Computed values

WMo3S8 (P-6m2); r2SCAN+rVV10; dω/dP of the highest-frequency phonon 3.0 cm-1/GPa; Grüneisen parameter of the highest-frequency mode 0.26; minimum mode Grüneisen parameter for frequencies at or above 50 cm-1 0.17; bulk modulus 41 GPa
scandium sesquitelluride (P21/m, monoclinic), p-type conduction; HSE06+SOC; Seebeck coefficient S at T = 600 K and doping concentration 1e+18 cm⁻³ 452 μV/K; Seebeck coefficient S at T = 600 K and doping concentration 1e+19 cm⁻³ 307 μV/K; Seebeck coefficient S at T = 600 K and doping concentration 1e+20 cm⁻³ 132 μV/K